r²SCAN predicts that a Ga atom (bonded to 4 O; 3.68 Å from the defect) at interstitial H (charge -1; as H on metal; nearest metals Ga at 1.6 Å, Ga at 2.9 Å, In at 3.4 Å, In at 3.4 Å and Ga at 3.5 Å) in amorphous indium-gallium oxide (1:5 In:Ga) (remark: not checked against measurements; a learned potential made the glass; usually not the lowest form at this charge; without the cell's charged background, about 0.2 eV higher per unit of positive charge; with the core hole its sign may differ) has an initial-state ΔBE(Ga 1s) vs. the Ga mean in the defect-free film of 0.21 eV and an initial-state gallium 1s core-electron binding energy minus that of the same atom without the defect of -0.07 eV.